First-principles data

[r2SCAN+rVV10] α-cristobalite SiO2(101) surface with 4.9 single silanol groups per nm², gain peak (mostly the free N-H stretch of hydrogen-bonded NH2 bonded to Mo) in the infrared difference spectrum (after less before, reacting groups only, field normal to the surface, 20 cm-1 line width) of the step O-MoOCl3* + NH3 → O-MoOCl2(NH2)* + HCl (earlier: MoOCl4 binds at O-H and loses Cl as HCl), A_cell = 1.6 nm² (remark: not checked against measurements; the product may have lower forms): IR intensity gained per cell (single-line equivalent at equal height) = 24 km/mol